Relaxed structures from a DFT study of C on Si's site near the interface of SiO2 on 4H-SiC(1-100)

They can include metastable forms and reference structures, such as a clean host or a free molecule. Learned potentials proposed many of the starting structures, and made any amorphous part.

A periodic cell (C80H4O69Si112), relaxed in r2SCAN:
265
Lattice="12.3112 0 0 0 10.0772 0 -0.1149 0.7693 25.09" pbc="T T T"
Si 7.632 5.175 0.183
Si 4.539 5.286 0.169
C 7.772 7.078 0.207
C 1.502 7.193 0.233
C 4.617 7.199 0.156
H 3.049 10.036 0.174
Si 10.76 5.149 0.348
Si 1.49 5.302 0.311
C 10.754 7.042 0.37
Si 6.107 2.699 1.136
Si 3.039 2.79 1.115
C 9.162 4.547 1.126
C 6.085 4.583 1.051
Si 3.068 7.769 1.129
Si 6.174 7.779 1.055
Si -0.004 2.659 1.159
Si 9.195 2.703 1.225
C 0.001 4.544 1.175
C 3.046 4.684 1.181
Si 9.225 7.764 1.198
Si 12.293 7.768 1.181
C 3.056 9.637 1.198
C 12.246 9.646 1.193
C 6.179 9.662 1.159
C 9.204 9.659 1.179
Si 1.512 0.2 2.04
Si 4.605 0.209 2.022
C 1.542 2.093 2.028
C 4.562 2.108 2.002
Si 7.675 0.195 2.089
Si 10.735 0.192 2.094
C 7.642 2.091 2.067
C 10.754 2.087 2.07
Si 6.119 5.222 2.874
Si 9.189 5.216 2.914
Si 12.294 5.206 2.948
Si 3.057 5.255 2.945
C -0.014 7.107 2.942
C 3.065 7.143 2.917
C 6.159 7.121 2.854
C 9.217 7.112 2.949
Si 1.529 2.71 3.813
Si 4.581 2.714 3.797
Si 7.657 2.709 3.827
Si 10.753 2.706 3.831
C 1.524 4.6 3.841
C 4.596 4.604 3.806
C 7.652 4.597 3.801
C 10.737 4.594 3.815
Si 7.672 7.738 3.812
Si 10.758 7.735 3.835
Si 1.526 7.75 3.823
Si 4.614 7.756 3.783
C 1.514 9.638 3.82
C 4.606 9.644 3.804
C 7.676 9.627 3.846
C 10.747 9.624 3.852
Si -0.017 0.186 4.718
Si 3.06 0.187 4.701
Si 6.132 0.189 4.711
Si 9.212 0.182 4.73
C -0.014 2.083 4.702
C 3.058 2.083 4.704
C 6.118 2.083 4.696
C 9.207 2.08 4.708
Si 1.518 5.227 5.616
Si 4.597 5.229 5.586
Si 7.662 5.226 5.586
Si 10.743 5.225 5.595
C 1.523 7.121 5.607
C 4.606 7.125 5.573
C 7.672 7.118 5.592
C 10.753 7.116 5.608
Si -0.018 2.705 6.473
Si 3.057 2.706 6.48
Si 6.127 2.705 6.467
Si 9.211 2.704 6.477
C 3.063 4.596 6.501
C 6.125 4.593 6.473
C 9.207 4.593 6.48
C 12.277 4.594 6.491
Si -0.022 7.74 6.498
Si 3.069 7.742 6.485
Si 6.137 7.745 6.48
Si 9.212 7.74 6.49
C -0.017 9.628 6.493
C 3.058 9.631 6.483
C 6.135 9.632 6.485
C 9.219 9.629 6.5
C 7.669 2.077 7.348
C 1.513 2.078 7.36
C 4.595 2.08 7.357
C 10.761 2.08 7.36
Si 1.519 10.261 7.378
Si 4.596 10.26 7.368
Si 7.677 10.26 7.371
Si 10.762 10.257 7.383
Si 6.125 5.221 8.248
Si 3.065 5.221 8.292
Si 9.203 5.223 8.264
Si 12.27 5.222 8.273
C -0.031 7.113 8.281
C 3.07 7.116 8.275
C 6.143 7.115 8.254
C 9.211 7.114 8.268
Si 1.505 2.692 9.135
Si 4.603 2.708 9.124
Si 7.672 2.705 9.113
Si 10.761 2.708 9.129
C 1.492 4.583 9.146
C 7.657 4.591 9.115
Si 1.519 7.742 9.149
C 4.6 9.619 9.139
C 7.685 9.625 9.144
C 4.616 4.596 9.194
C 10.728 4.594 9.193
Si 4.623 7.732 9.162
Si 7.676 7.738 9.159
Si 10.737 7.731 9.179
C 1.516 9.628 9.161
C 10.77 9.618 9.161
C -0.028 2.081 10.049
C 3.056 2.062 9.973
C 6.142 2.068 9.985
C 9.224 2.059 9.961
Si 3.065 10.241 10.036
Si 9.235 10.248 10.024
Si 6.14 10.264 10.003
Si -0.016 10.253 10.08
Si 1.484 5.231 10.908
Si 7.621 5.218 10.884
C 1.515 7.124 10.918
C 7.674 7.122 10.945
Si 4.659 5.211 11.026
Si 10.719 5.231 11.001
C 4.659 7.117 10.962
C 10.715 7.12 10.992
Si 3.015 2.723 11.731
Si 6.099 2.688 11.738
Si 9.267 2.653 11.702
C 3.02 4.601 11.753
C 9.103 4.551 11.8
Si -0.025 7.734 11.814
Si 3.088 7.709 11.786
C 3.081 9.582 11.82
C 9.249 9.647 11.813
C 6.151 9.687 11.772
Si -0.04 2.736 11.865
C 6.224 4.538 11.924
C -0.055 4.627 11.902
Si 6.174 7.8 11.852
Si 9.178 7.778 11.876
C -0.017 9.597 11.884
C 1.513 1.991 12.454
C 4.522 2.099 12.586
C 7.696 2.088 12.589
Si 7.705 10.276 12.645
C 10.74 2.059 12.657
Si 1.558 10.24 12.694
Si 4.601 10.294 12.684
Si 10.77 10.26 12.774
O 8.732 4.911 13.13
O 3.151 6.951 13.245
O -0.04 7.053 13.311
Si 2.939 5.345 13.445
O 6.362 7.512 13.479
O 8.967 7.521 13.509
Si 0.055 5.448 13.609
H 10.648 2.469 13.669
O 8.15 2.767 13.73
Si 7.172 4.262 13.748
H 4.654 9.845 14.091
Si 4.563 2.994 14.181
O 1.526 5.096 14.192
O 7.655 9.699 14.167
O 1.692 9.782 14.24
O 4.063 4.567 14.274
Si 7.655 8.06 14.351
O 10.797 9.838 14.356
O 6.108 3.15 14.459
O 11.325 5.056 14.775
O 7.011 5.301 15.004
O 3.791 2.259 15.389
O 2.764 7.792 15.726
Si 1.716 9.032 15.669
O 0.198 8.524 15.941
Si 11.163 9.433 15.889
O 7.642 7.849 15.955
Si 11.177 4.692 16.347
O 5.092 6.536 16.338
Si 6.105 5.257 16.377
O 10.907 3.1 16.468
O 9.941 8.706 16.617
O 11.509 0.641 16.788
Si 3.988 2.993 16.836
O 5.312 3.907 16.83
Si 3.999 7.623 16.778
O 2.187 10.12 16.782
O 9.89 5.439 16.954
O 4.587 9.152 17.02
O 2.812 4.072 17.084
O 0.244 5.005 17.185
Si 8.496 8.382 17.26
Si 11.653 2.063 17.464
O 7.198 5.326 17.545
O 0.884 2.509 17.649
Si 3.535 10.244 17.685
O 4.034 1.706 17.837
Si 1.396 4.04 17.831
Si 8.695 5.561 18.046
O 7.762 9.67 17.975
O 3.313 7.186 18.187
O 8.679 7.179 18.366
O 11.04 2.158 18.949
O 8.924 4.39 19.169
O 3.223 9.675 19.177
O 1.706 4.393 19.372
Si 3.349 8.089 19.534
Si 8.011 10.24 19.507
O 9.587 9.835 19.625
O 7.876 1.821 19.779
O 4.809 7.834 20.167
Si 8.554 3.273 20.322
O 11.688 8.194 20.332
O 2.073 7.662 20.413
O 7.017 9.351 20.488
Si 11.271 2.184 20.554
Si 10.668 9.405 20.744
Si 1.169 4.381 20.891
O 11.537 0.666 21.064
O 9.886 2.798 21.117
O 0.171 3.12 21.058
O 0.379 5.789 21.092
Si 0.615 7.393 21.051
Si 6.116 8.098 21.074
O 6.939 6.703 21.227
O 7.769 4.203 21.435
O 2.429 4.173 21.929
O 9.674 8.994 21.943
Si 7.796 5.671 22.155
O 9.242 6.44 22.348
O 5.516 8.349 22.55
O 0.63 7.949 22.556
Si 9.383 7.905 23.067
O 2.952 8.973 23.112
Si 2.745 4.522 23.479
Si 1.42 8.813 23.643
Si 4.486 8.938 23.619
O 4.098 5.431 23.747
O 7.307 5.49 23.707
O 0.793 10.33 23.693
O 4.97 10.507 23.742
O 7.654 0.906 23.858
O 10.505 0.877 23.891
O 1.461 5.434 23.901
O 8.011 8.257 23.909
H 10.703 5.499 24.029
O 10.665 8.133 24.042
Si 6.18 1.125 24.554
Si 11.994 1.05 24.566
Si 9.079 1.211 24.599
O 2.864 3.273 24.556
O 5.969 2.735 24.745
O -0.085 2.669 24.767
O 9.088 2.833 24.813

A periodic cell (C161H8O138Si223, charge +2), relaxed in HSE06:
530
Lattice="12.3112 10.0772 0 -12.3112 10.0772 0 -0.1149 0.7693 25.09" pbc="T T T"
Si -4.683 5.168 0.19
Si 4.535 5.281 0.188
C -4.54 7.073 0.208
C 7.77 7.072 0.211
C -7.697 7.192 0.168
C 4.614 7.193 0.169
H -9.268 10.025 0.187
H 3.043 10.027 0.191
Si -4.681 15.244 0.196
Si 4.532 15.356 0.185
Si 1.485 5.294 0.329
C 1.497 7.183 0.256
Si 1.485 15.369 0.327
C 1.496 17.259 0.251
Si -1.559 5.145 0.364
C -1.563 7.036 0.379
Si -1.558 15.221 0.368
C -1.564 17.113 0.38
Si 3.033 2.784 1.132
C -3.156 4.54 1.141
Si -9.248 7.759 1.139
Si -6.139 7.77 1.063
Si 3.064 7.761 1.141
Si 6.172 7.77 1.064
Si 3.032 12.862 1.132
C -3.156 14.618 1.146
C -6.23 14.654 1.065
C 6.081 14.653 1.061
Si -0.012 2.647 1.169
Si -3.123 2.695 1.238
C -0.006 4.534 1.187
C 3.041 4.677 1.198
Si -3.091 7.756 1.209
Si -0.025 7.759 1.194
Si 9.219 7.755 1.211
C -9.261 9.628 1.21
C -0.07 9.637 1.212
C 3.05 9.629 1.214
C -6.136 9.654 1.175
C -3.112 9.652 1.198
C 6.173 9.653 1.177
C 9.196 9.651 1.198
Si -0.01 12.726 1.173
Si -6.207 12.768 1.15
Si -3.119 12.773 1.242
Si 6.101 12.768 1.15
C -0.006 14.611 1.19
C 3.04 14.754 1.197
Si -0.025 17.835 1.193
C -0.072 19.713 1.209
C 1.534 2.085 2.038
Si -10.807 10.268 2.048
Si -7.711 10.278 2.029
Si 4.599 10.28 2.032
C -7.754 12.177 2.013
C 1.535 12.163 2.044
C 4.556 12.178 2.016
C -1.564 2.078 2.081
Si -4.639 10.265 2.1
Si -1.582 10.262 2.108
Si 1.505 10.271 2.053
Si 7.669 10.265 2.102
Si 10.727 10.261 2.105
C -4.671 12.162 2.08
C -1.562 12.156 2.087
C 7.637 12.161 2.08
Si -6.196 5.215 2.879
Si -3.129 5.21 2.921
Si 6.116 5.216 2.88
C -6.156 7.114 2.863
C 3.059 7.136 2.932
C 6.153 7.115 2.865
Si -3.126 15.287 2.926
C 3.058 17.213 2.929
Si -0.026 5.199 2.953
Si 3.05 5.25 2.955
C -3.098 7.105 2.96
C -0.021 7.099 2.955
Si -0.024 15.275 2.957
Si 3.05 15.326 2.957
C -3.101 17.182 2.963
C -0.022 17.176 2.954
Si -1.569 2.7 3.835
Si 1.515 2.703 3.814
C -4.664 4.591 3.81
C -1.58 4.588 3.824
C 1.514 4.593 3.847
C 4.591 4.597 3.813
Si -7.702 7.748 3.786
Si -4.643 7.732 3.816
Si -1.56 7.73 3.84
Si 1.517 7.746 3.827
Si 7.666 7.733 3.819
Si 4.609 7.752 3.787
C -10.808 9.631 3.828
C -7.71 9.637 3.811
C 1.505 9.633 3.833
C 4.599 9.638 3.816
Si -7.734 12.783 3.797
Si -4.653 12.78 3.834
Si -1.564 12.778 3.842
Si 1.518 12.782 3.822
Si 4.574 12.785 3.803
Si 7.653 12.781 3.834
C -4.665 14.669 3.815
C -1.58 14.665 3.827
C 4.59 14.675 3.813
Si -1.56 17.805 3.842
Si 1.517 17.82 3.828
C -4.637 9.62 3.857
C -1.57 9.618 3.865
C 7.671 9.62 3.859
C 10.738 9.617 3.862
C 1.515 14.671 3.852
Si -0.029 0.179 4.719
C -0.029 2.077 4.707
Si -9.259 10.255 4.695
Si -6.182 10.259 4.707
Si -3.103 10.256 4.738
Si -0.027 10.261 4.726
Si 3.052 10.26 4.702
Si 6.127 10.262 4.713
Si 9.206 10.256 4.736
C -9.264 12.152 4.696
C -6.194 12.154 4.692
C -3.106 12.154 4.724
C -0.025 12.156 4.719
C 3.048 12.154 4.708
C 6.114 12.154 4.698
C 9.202 12.153 4.721
Si -4.652 5.222 5.587
Si -1.579 5.224 5.594
Si 1.505 5.225 5.61
Si 4.591 5.226 5.579
C -7.71 7.119 5.577
C -4.64 7.113 5.596
C -1.563 7.112 5.617
C 1.513 7.117 5.616
C 4.6 7.12 5.581
C 7.666 7.114 5.603
Si -4.646 15.302 5.591
Si -1.572 15.299 5.599
Si 1.507 15.298 5.621
Si 4.591 15.299 5.585
C -1.566 17.188 5.617
C 1.512 17.192 5.614
Si -0.042 2.698 6.469
C -3.105 4.592 6.488
C -0.04 4.589 6.499
C 3.053 4.59 6.488
Si -6.175 7.738 6.471
Si -3.104 7.741 6.491
Si -0.032 7.743 6.497
Si 3.061 7.743 6.477
Si 6.132 7.744 6.477
C -9.263 9.622 6.477
C -6.175 9.626 6.481
C -3.096 9.628 6.51
C -0.029 9.628 6.505
C 3.048 9.628 6.486
C 6.13 9.628 6.49
C 9.212 9.628 6.508
Si -9.269 12.773 6.455
Si -6.18 12.773 6.451
Si -3.098 12.779 6.491
Si -0.034 12.781 6.486
Si 3.044 12.779 6.473
Si 6.123 12.777 6.46
Si 9.206 12.779 6.487
C -6.197 14.663 6.477
C -3.106 14.668 6.489
C -0.043 14.669 6.506
C 3.054 14.668 6.5
C 6.122 14.664 6.469
Si -3.103 17.818 6.492
Si -0.032 17.811 6.502
Si 3.061 17.809 6.48
C -0.033 19.7 6.496
C 1.492 2.066 7.334
Si -7.72 10.244 7.341
C -7.72 12.144 7.307
C 4.588 12.15 7.333
C -1.563 2.084 7.391
Si -10.806 10.245 7.36
Si -4.639 10.258 7.369
Si -1.56 10.265 7.396
Si 1.508 10.263 7.373
Si 4.588 10.258 7.356
Si 7.672 10.262 7.37
Si 10.75 10.26 7.39
C -4.645 12.153 7.353
C -1.56 12.163 7.403
C 1.497 12.154 7.364
C 7.663 12.154 7.355
C -6.162 7.108 8.244
Si -6.169 15.307 8.232
Si 6.123 15.295 8.232
Si -3.108 5.227 8.261
Si -0.072 5.228 8.266
Si 3.05 5.225 8.253
C -3.099 7.119 8.274
C -0.041 7.114 8.291
C 3.062 7.113 8.276
C 6.138 7.112 8.262
Si -3.096 15.303 8.262
Si -0.051 15.296 8.285
Si 3.054 15.292 8.282
C -3.103 17.195 8.273
C -0.042 17.187 8.29
C 3.063 17.186 8.271
Si -7.712 12.752 9.047
Si 1.472 2.667 9.086
C -4.653 4.592 9.1
C 1.498 4.563 9.119
Si -7.685 7.714 9.137
Si 1.509 7.75 9.129
Si 4.617 7.735 9.147
C -10.819 9.611 9.145
C -7.708 9.598 9.11
C -4.63 9.631 9.146
C 4.594 9.609 9.131
C 7.68 9.632 9.145
Si -4.641 12.779 9.112
Si 1.487 12.771 9.129
Si 4.593 12.777 9.081
Si 7.661 12.782 9.117
C -4.653 14.669 9.102
Si 1.51 17.801 9.147
Si -1.568 2.706 9.169
C -1.581 4.602 9.217
C 4.578 4.571 9.158
Si -4.638 7.745 9.15
Si -1.585 7.752 9.182
Si 7.679 7.751 9.154
C -1.554 9.637 9.179
C 1.501 9.626 9.16
C 10.754 9.633 9.171
Si -1.559 12.79 9.187
C -1.588 14.68 9.225
C 1.489 14.66 9.155
C 4.61 14.666 9.171
Si -1.581 17.819 9.183
C -9.265 12.062 9.826
C -6.206 12.138 9.94
C 3.052 12.113 9.918
Si -9.251 10.172 9.978
Si 3.059 10.219 10.011
Si -6.183 10.252 9.985
Si -3.095 10.274 10.045
Si 6.131 10.265 9.991
Si 9.217 10.273 10.039
C 6.11 12.144 9.958
C -3.117 12.158 10.024
C 9.196 12.155 10.014
C -0.018 2.091 10.085
Si -0.025 10.276 10.082
C -0.015 12.175 10.113
Si -0.028 20.333 10.073
Si -4.663 5.236 10.842
Si -4.64 15.316 10.842
Si 1.433 5.252 10.871
C -7.642 7.112 10.929
C -4.633 7.137 10.938
C 1.504 7.116 10.917
C 7.679 7.135 10.94
Si 1.484 15.308 10.92
C 1.521 17.202 10.931
Si 4.732 5.238 10.979
Si -1.603 5.263 11.013
C 4.658 7.106 10.973
C -1.6 7.151 11.001
Si -1.592 15.334 11.033
Si 4.651 15.294 10.978
C -1.602 17.228 10.995
C 3.073 4.462 11.322
Si -9.279 12.661 11.51
Si 3.037 12.775 11.61
Si 3.074 7.678 11.735
Si -6.233 12.75 11.677
Si 6.069 12.754 11.707
C 3.037 14.661 11.74
C -3.183 4.566 11.785
Si -6.14 7.808 11.836
Si -0.042 7.784 11.796
Si 6.193 7.819 11.846
C 3.071 9.536 11.815
C -9.233 9.576 11.787
C -6.184 9.692 11.763
C -3.089 9.697 11.834
C 6.14 9.68 11.758
C 9.222 9.701 11.831
Si -3.1 12.763 11.795
Si 9.208 12.763 11.78
C -6.087 14.615 11.835
C -3.195 14.645 11.809
Si -0.028 17.835 11.805
Si 3.114 17.766 11.771
Si -0.025 2.732 11.886
C -0.013 4.641 11.936
Si -3.147 7.824 11.876
C -0.016 9.631 11.882
Si -0.012 12.83 11.928
C 6.213 14.626 11.855
C -0.044 14.726 11.936
Si -3.133 17.903 11.873
C -0.022 19.704 11.874
C 1.602 2.061 12.601
C -7.818 12.223 12.555
C -4.714 12.195 12.62
C 4.515 12.161 12.586
C 7.608 12.206 12.628
C -1.572 2.091 12.699
Si -10.749 10.214 12.673
Si 1.566 10.226 12.7
Si -7.725 10.3 12.655
Si -4.662 10.331 12.662
Si 4.599 10.276 12.655
Si 7.654 10.343 12.66
C 1.618 12.127 12.656
C -1.577 12.164 12.717
Si -1.552 10.293 12.794
Si 10.76 10.292 12.788
O -3.601 4.938 13.135
O 3.119 6.732 13.236
O -3.646 15.024 13.162
O 3.289 16.999 13.221
O -0.012 7.112 13.302
O -0.064 17.186 13.306
Si 2.995 15.409 13.444
O -5.922 7.522 13.463
O 6.385 7.512 13.471
O -3.338 7.569 13.504
Si -5.181 14.504 13.517
Si 7.163 14.526 13.517
O -3.344 17.655 13.502
Si 0.1 5.531 13.585
Si 0.088 15.592 13.624
H -1.631 2.486 13.722
C 2.838 5.6 13.74
H -1.643 12.553 13.742
O 3.756 4.699 13.847
O 2.068 2.607 13.877
O 2.127 12.601 13.934
O -5.015 12.896 13.858
O 7.323 12.914 13.867
Si -8.639 13.015 13.993
H 4.641 9.819 14.059
H -7.695 9.907 14.078
Si 3.768 12.853 14.123
O 1.683 5.312 14.179
O -10.586 9.746 14.206
O -4.697 9.737 14.178
O 1.742 9.719 14.226
O 7.611 9.747 14.175
O 1.572 15.326 14.185
Si -4.647 8.111 14.34
Si 7.664 8.126 14.334
O 4.012 14.477 14.308
O -1.47 9.811 14.355
O 10.815 9.845 14.362
O -0.789 5.074 14.819
O -5.907 15.106 14.793
O -0.911 15.201 14.826
O -5.647 5.137 14.851
O -8.044 12.607 15.381
O 4.206 12.161 15.486
Si 1.755 19.091 15.649
O 2.847 7.77 15.719
Si 1.788 9.023 15.682
O 2.785 17.838 15.724
O -4.628 7.849 15.93
O 7.654 7.857 15.92
Si -1.097 9.433 15.894
O 0.232 18.621 15.943
Si -1.128 19.511 15.894
O 0.264 8.533 15.964
Si -0.963 4.696 16.397
O -7.244 6.428 16.423
Si -0.914 14.795 16.395
Si -6.162 15.283 16.383
Si 6.112 15.266 16.368
O -1.267 3.115 16.462
O 5.138 6.473 16.475
O -1.253 13.215 16.466
O -2.328 8.717 16.617
O -2.358 18.784 16.614
O -10.02 10.134 16.701
O -0.745 10.737 16.75
Si -8.317 7.559 16.802
Si 4.029 7.576 16.844
O 2.311 10.108 16.766
O 11.54 10.72 16.782
Si 4.233 12.929 16.914
Si -8.097 13.078 16.93
O 5.521 13.872 16.928
O -2.21 5.465 17.031
O -7.675 9.066 17.01
O -4.709 15.339 17.002
O 2.946 3.982 17.101
O 4.657 9.069 17.097
O -6.807 14 17.132
O 3 13.95 17.096
O 0.525 15.03 17.126
O 0.439 4.976 17.185
Si -3.779 8.38 17.249
Si 8.499 8.378 17.243
O -2.07 15.581 17.181
O -4.904 5.33 17.268
Si -0.579 2.049 17.472
Si -0.575 12.137 17.463
Si -8.698 10.191 17.646
O 0.972 2.464 17.678
Si 3.619 10.18 17.739
O 0.972 12.523 17.711
O -8.121 11.703 17.766
Si 1.583 14.018 17.844
Si 1.53 3.972 17.87
O 4.213 11.672 17.936
Si -3.514 5.556 18
O -4.521 9.653 17.972
O 7.776 9.657 17.971
Si -3.474 15.623 17.975
O 3.268 7.151 18.208
O 3.28 17.252 18.203
O -3.596 7.162 18.335
O -3.683 17.217 18.315
O -1.22 2.153 18.935
O -1.248 12.213 18.916
O -3.418 4.377 19.122
O -9.058 9.675 19.134
O -3.508 14.456 19.108
O 3.218 9.624 19.203
O 1.815 4.336 19.405
O 1.858 14.417 19.378
Si -8.96 8.096 19.537
Si -4.293 10.224 19.512
Si 8.008 10.227 19.51
Si 3.343 8.044 19.567
O -2.724 9.814 19.646
O 9.577 9.812 19.643
O -4.434 11.882 19.782
O 7.881 11.888 19.775
O -7.499 7.829 20.154
O 4.818 7.78 20.155
Si -3.775 13.351 20.3
Si 8.553 13.352 20.301
O -0.608 8.202 20.369
O 2.076 17.809 20.427
O -0.621 18.271 20.36
Si -1.026 2.184 20.545
O 2.08 7.641 20.455
O -5.3 9.339 20.478
O 6.999 9.337 20.471
Si -1.026 12.275 20.52
Si -1.638 9.411 20.768
Si -1.649 19.476 20.765
Si 1.204 4.36 20.904
Si 1.231 14.443 20.867
O 0.193 3.11 21.043
O -2.405 12.924 21.049
O 0.197 13.209 20.994
O 0.45 15.862 21.024
O -2.41 2.821 21.073
O 0.401 5.766 21.061
Si 0.616 7.374 21.077
Si -6.204 8.096 21.077
Si 6.108 8.086 21.077
O 11.52 10.746 21.067
O -0.789 10.765 21.064
Si 0.63 17.472 21.055
O -5.387 6.701 21.245
O 6.935 6.7 21.254
O -4.534 14.281 21.428
O 7.783 14.291 21.413
O 2.438 4.159 21.962
O -2.625 8.996 21.969
O 9.675 8.984 21.965
O 2.44 14.232 21.956
Si -4.517 5.67 22.161
Si -4.515 15.739 22.17
O -3.079 6.447 22.353
O -3.075 16.512 22.363
O -6.82 8.362 22.54
O 5.485 8.362 22.534
O 0.638 7.906 22.588
O 0.643 17.986 22.573
Si -2.933 7.903 23.082
O -9.37 8.982 23.142
O 2.939 8.979 23.142
Si -2.934 17.972 23.085
Si 2.748 4.514 23.51
Si 2.744 14.588 23.504
Si -7.833 8.939 23.631
Si 4.477 8.938 23.63
O -4.994 5.478 23.714
Si 1.412 8.799 23.665
O -11.545 10.305 23.705
O 0.768 10.306 23.709
O -4.996 15.552 23.722
Si 1.411 18.874 23.658
O 4.096 5.422 23.772
O -7.34 10.501 23.762
O 4.968 10.499 23.763
O 4.092 15.499 23.77
O 1.462 5.422 23.925
O -4.303 8.246 23.93
O 8.007 8.241 23.931
O -1.814 10.948 23.917
O 10.493 10.946 23.916
O -4.659 10.98 23.883
O 7.649 10.976 23.883
O 1.459 15.497 23.922
H -1.624 5.498 24.044
H -1.625 15.572 24.049
O -1.66 8.115 24.067
O -1.66 18.192 24.066
Si -0.329 1.036 24.582
O 2.864 3.266 24.58
Si -0.326 11.116 24.585
Si -6.133 11.198 24.572
Si 6.176 11.197 24.573
Si -3.237 11.286 24.622
Si 9.071 11.283 24.621
O 2.861 13.343 24.579
O -0.092 2.652 24.784
O -0.089 12.731 24.788
O -6.345 12.804 24.765
O 5.964 12.803 24.766
O -3.226 12.905 24.834
O 9.081 12.903 24.831
